* gaseous MoCpH⁺, quartet, cation of: (cyclopentadienyl)hydridomolybdenum: PBE0-D3(BJ)//ωB97X-D3(BJ) relative electronic energy of the doublet state (quartet = 0) 0.24 eV
* perovskite SrTiO$_{3}$ supercell of 8 formula units with 1 Ti replaced by In and another 1 by Ta, lowest-energy configuration found, zero stress, space group Cm, pseudocubic axes with a ≤ b ≤ c: DFT (LDA) (remark: not checked against measurements; functionals give different space groups) unit-cell edge length a 3.893 Å, b-axis length 3.899 Å, unit-cell edge length c 3.899 Å, cell volume per formula unit 59.18 Å^3, average M–X–M angle between connected octahedra 166.5 degrees, maximum deviation of the cell angles from 90° 0.3 degrees
* sinoite (disilicon dinitride oxide), $\mathrm{B_{Si}}$–$\mathrm{V_{N}}$ complex, charge 0, C1 symmetry, local vibrational mode: the 2nd highest of 2, mostly of atoms other than the defect's B, in a phonon gap: DFT (r2SCAN) (remark: its lab check passed, but had no case like this; may lie within the host's longitudinal optical band) harmonic vibrational frequency 791 cm^-1, ω$_{harm}$ (defect B: ¹¹B → ¹⁰B) 795 cm^-1
* one V atom on free-standing monolayer 1H-MoS2 with O in place of both S atoms of one column, where it lands, in a periodic sheet of 81 atoms: r2SCAN+rVV10 E$_{HOMO}$ vs. vacuum level on the side with the atom -4.96 eV, E$_{LUMO}$ vs. vacuum level on the side with the atom -4.52 eV
* NH$_{2}$-covered α-cristobalite SiO$_{2}$(101) (coverage 4.9 nm⁻²), reaction N-H* + SiH3(NiPr2) → N-SiH3* + HNiPr2 (first ligand exchange), A$_{cell}$ = 1.63 nm²: transition-state theory on HSE06-D3(BJ)//r2SCAN+rVV10 with a ωB97M-V cluster correction (remark: r2SCAN+rVV10 missed its lab check on barriers; the surface is metastable, as it has a lower form) log10 k for the surface reaction of the adsorbed reactant (k in s⁻¹, 100 °C) -6.2, log10 k for the surface reaction of the adsorbed reactant (k in s⁻¹, 200 °C) -2.4, log10 k for the surface reaction of the adsorbed reactant (k in s⁻¹, 300 °C) 0.1, log10 k for the surface reaction of the adsorbed reactant (k in s⁻¹, 400 °C) 1.8
* BaF$_{2}$(111) slab, reaction Ba* + F* + HI(g) → BaI* + HF(g) at a top Ba atom (originally bonded to 7 F), 1.48 nm² slab cell: rev-vdW-DF2//r2SCAN+rVV10 (remark: not checked against measurements) reaction energy ΔE for taking up the ligand -0.24 eV
* solid Ga(CH6N2)(Me)3 (CH6N2 has SMILES CNN), molecular crystal in the P21/c structure, primitive cell of 4 formula units: rev-vdW-DF2 (remark: this method missed its lab check on differences between like compounds; this functional's sublimation energies depend on the pseudopotentials) sublimation energy at 0 K without ZPE 92.9 kJ/mol, subl. enthalpy (298 K) 87.9 kJ/mol, static sublimation energy without molecular relaxation 101.5 kJ/mol, monomer relaxation energy E(optimized) − E(crystal geometry) -8.6 kJ/mol
* B4 zinc(II) oxide, $\mathrm{P_{i}}$ center: DFT (r2SCAN) (remark: the guest may have taken a host atom's site) Q$_{Bader}$(P), q = +5 3.88 e, Q$_{Bader}$(P), q = +4 3.87 e
* amorphous In-Ga oxide (In:Ga = 1:2), In atom (bonded to 5 O; to 6 O without the defect; 2.30 Å from the defect) at an O vacancy (charge 0; the missing O was bonded to 2 In and 2 Ga; nearest metals Ga at 1.5 Å, In at 1.9 Å, In at 2.3 Å, Ga at 2.5 Å and Ga at 3.4 Å): DFT (r2SCAN) (remark: such values missed their lab check, which had only other elements; a learned potential made the glass) ¹¹⁵In nuclear quadrupole coupling constant (C_Q) 280 MHz, quadrupolar asymmetry 0.71
* cuprite (dicopper oxide), $\mathrm{V_{O}}$–$\mathrm{V_{O}}$ complex, charge 0, atom: O with 4 Cu at 1.86 to 1.96 Å, 3.4 Å from the defect: PBEsol ΔSCF on r2SCAN geometries (remark: such values missed their lab check) binding-energy shift of the O 1s photoemission peak from its position in the defect-free material -0.36 eV
* bare Mo(110) slab, H2O adsorbed on a full inhibitor layer of aniline (bound by aniline → C6H6N* + ½ H2; 2.6 per nm²), lateral cell area 1.54 nm², under 10 Pa of gas: transition-state theory on r2SCAN+rVV10 (remark: this method missed its lab check on layers' densities and losses) log10(equilibrium coverage) of the molecularly adsorbed species at 250 °C, as a fraction of sites and with reactions neglected -7.5
* bare Cu(111) slab, (2,4-dimethylpentadienyl)(ethylcyclopentadienyl)ruthenium adsorbed, in-plane cell area 0.88 nm²: transition-state theory on rev-vdW-DF2//r2SCAN+rVV10 (remark: this method missed its lab check on desorption; crowded by its periodic images) Arrhenius desorption activation energy of the intact molecule at 250 °C 0.85 eV, log10[k$_{des}$,mol (s⁻¹)] at 150 °C 7.2, log10[k$_{des}$,mol (s⁻¹)] at 250 °C 9.2, log10[k$_{des}$,mol (s⁻¹)] at 350 °C 10.5, log10[k$_{des}$,mol (s⁻¹)] at 450 °C 11.4
* complex of MoClF4 with AlCl2F formed when MoF5 and AlCl3 exchange ligands in the gas phase, doublet state: ωB97M-V//ωB97X-D3(BJ) (ωB97X-V for some structures) (remark: not checked against measurements) enthalpy at 298 K with respect to the infinitely separated reactants -177.9 kJ/mol
* initially bare Si0.5Ge0.5(100), with buckled dimers (p(2×2)), after adsorbing 4.9 HCl per nm², removal of one surface atom as SiCl4(g), 1.23 nm² slab cell: RPBE//r2SCAN+rVV10 (remark: not checked against measurements; a rebuilt layer, which a real surface needn't reach; an upper bound; one random arrangement of the alloy) removal energy at the easiest site found, with any ligands taken from the surface 1.60 eV
* reaction Ru(acac)3* → Ru(CH3C(O)CC(CH3)O)(acac)2* + H* on Ru/Si-terminated CsCl-type RuSi(110), acac: acetylacetonate: rev-vdW-DF2 (remark: this method puts whole depositions too far uphill) surface reaction energy ΔE, each adsorbate in its own cell -1.22 eV
* aqueous cleavage of the Hf-O bond of Hf(OH)3-OY(OH)2(H2O) (a cluster model of doped or mixed HfO2) by acid hydrolysis with H3O⁺, 3 additional explicit water molecules, 1 M etchant, hydrolysis: ωB97M-V/C-PCM//B3LYP-D4 (remark: this method missed its lab check; the metal has fewer neighbors than in many solids, so may react far more easily than its film; the metal may hold too few waters; ωB97M-V's barriers on metals are below measured ones; forms with a further bridge, which can be much lower, were left out) maximum Gibbs energy rise from the reactants or any minimum to a later transition state at 25 °C 34.7 kJ/mol, log10 k (Eyring, per bond, k in s⁻¹, 25 °C, 1 M etchant) 6.7
* indium gallium oxide (amorphous, 3 In per 1 Ga), In atom (bonded to 5 O and 1 H; to 5 O without the defect; 1.97 Å from the defect) at an O vacancy holding one H (charge +1; as H on metal; the missing O was bonded to 3 In and 1 Ga; nearest metals In at 2.0 Å, In at 2.2 Å, In at 2.3 Å, Ga at 2.9 Å and In at 3.7 Å): HSE06 on r2SCAN geometries (remark: such values missed their lab check, which had only other elements; a learned potential made the glass) ¹¹⁵In nuclear quadrupole coupling constant (C_Q) 210 MHz
* ZrRhGe in Pnma, #62, r²SCAN geometry, b < a < c setting: DFT (r2SCAN) Sharvin conductance per unit area through the (111) plane 0.450 ×10¹⁵ S/m²
* amorphous InGaZnO_x (In/Ga/Zn molar ratio 1/1/2), Ga atom (neighbours O at 1.81, 1.88 and 1.96 Å; H at 1.57 Å; nearest metal Zn at 2.79 Å; 1.57 Å from the defect) at an O vacancy holding two H (charge 0; as two H on metals; the missing O was bonded to 1 In, 1 Ga and 2 Zn; nearest metals In at 1.9 Å, Zn at 2.4 Å, Zn at 2.4 Å, Ga at 2.7 Å and Zn at 3.4 Å): r2SCAN ΔSCF (remark: not checked against measurements; a learned potential made the glass; includes a lasting rearrangement of the glass) core-electron binding energy shift ΔCEBE of Ga 2p from the Ga mean in the defect-free film 0.05 eV
* reaction Al(acac)(CH3)2* → Al(CH3)2* + acac* on Ru(0001), acac: acetylacetonate: RPBE//rev-vdW-DF2 (remark: only an estimate, as no saddle converged; further bonds break past the saddle) E$_{a}$,app (from the gas-phase reactant) 1.34 eV
* oxygen adatom defect on an unsupported 2H-WS$_{2}$ monolayer with 4% in-plane biaxial tensile strain: hybrid DFT (HSE06) (remark: such sites, shapes and spins missed their lab check) N_↑ − N_↓ (q = 0) 0.0 μB, distance from O to the nearest S atom, charge state q = 0 1.47 Å, O height above the top atomic layer in charge state 0 1.36 Å, Bader charge of O for the defect in charge state 0 -1.27 e
* aqueous [Ni(CH$_{4}$N$_{2}$O)(H$_{2}$O)$_{5}$]²⁺ ion, octahedral, triplet, ligand bound by 1 carbonyl O; ligand, in any protonation state: urea: B3LYP-D4/C-PCM with no outer waters internuclear distance between the most positively charged H and the O bonded to it 0.972 Å, zero-point energy 493.9 kJ/mol, CN_Ni 6
* La,Nb-codoped polar orthorhombic HfO$_{2}$ (Pca2₁) with 3.12% La and 3.12% Nb on the cation sites, no applied stress, one SQS realization with cell contents Hf$_{30}$LaNbO$_{64}$: r2SCAN+rVV10 (remark: not checked against measurements) unit-cell edge length a 5.246 Å, b-axis lattice constant 5.037 Å, cell parameter c 5.062 Å
* dissociation of Al(CH$_{3}$CH(CH$_{2}$)CH$_{3}$)3F* into Al(CH$_{3}$CH(CH$_{2}$)CH$_{3}$)3* and F* on Al-terminated γ-TiAl(110): RPBE//rev-vdW-DF2 (remark: only an estimate, as no saddle converged) E$_{TS}$ − E$_{IS}$, with the adsorbed reactant as initial state 1.06 eV